* SnZn3Pt3Sb in Pmm2: PBE V/N 17.4 Å³/atom
* SnGeSSe3 in Pm, biaxial ε∥ = +0.8%, (001) plane: r2SCAN+D3(BJ) (remark: doubtful: the gap is so narrow that the bands may be crossed or inverted) calculated electronic band gap 0.12 eV
* Li7NaO4 in Cm: PBEsol distance from oxygen to the closest atom in its first coordination shell 1.872 Å, longest O–neighbour distance in the first coordination sphere 2.265 Å
* Bi2SnTe4 in I-4m2: AM05 enthalpy of formation -0.14 eV atom⁻¹; vs measured: Bi2SnTe4 (R-3m): formation enthalpy -170.5 kJ/mol (298 K, EMF)
* GeZn2O3 in Cm: PBEsol average nearest-neighbor distance at the 4-coordinate Ge site 2.222 Å
* Fe2Mn in C2/m, biaxial ε∥ = +1.5%, (001) plane: MEAM (force field) strain energy per atom 2.344 meV atom⁻¹, mean in-plane stress (negative in compression) 1.901 GPa
* CdSnAs2 in P-4m2: PET-OMat-S (machine-learned potential) bulk modulus 44 GPa
* MnS2 in Pnma: LDA net magnetic moment μ 0.00 Bohr magnetons per atom
* NiFeMnO4 in Imma: PBE+U cell parameter a 6.004 Å, length of lattice vector b 6.118 Å, lattice constant c 8.212 Å
* SnSiGe2 in P-4m2, uniaxial strain ∥ [100]: -1%: GFN1-xTB (tight binding) minimum optical phonon frequency ω_min at the Γ point (imaginary modes negative) 47.87 cm⁻¹
* Nb3Cr2N5 in P-6m2: PET-OMat-S (machine-learned potential) C44 110.5 GPa, Poisson's ratio (Voigt–Reuss–Hill average) 0.251, polycrystalline longitudinal sound velocity 7.932 km s⁻¹, S-wave velocity of the polycrystalline material 4.576 km s⁻¹, θD from the mean sound velocity 700.6 K
* CdTbAs in P-6m2: MACE-MPA-0 (machine-learned potential) enthalpy of formation -0.51 eV atom⁻¹
* K2Rb2Se3S3 in Cm: PW91 enthalpy of formation -0.92 eV atom⁻¹
* CoAgCu2 in P4/mmm, at 5 GPa: PBE calculated electronic band gap 0.00 eV
* cotunnite HfO2, pressurized to 4.5 GPa: rSCAN reciprocal of the direction-averaged inverse hole effective mass 1.030 m₀
* Zn2AgPt2Gd in Imm2, biaxial ε∥ = +2.4%, (001) plane: PBE longest Zn–neighbour distance in the first coordination sphere 3.320 Å, out-of-plane strain normal to (001) -2.289 %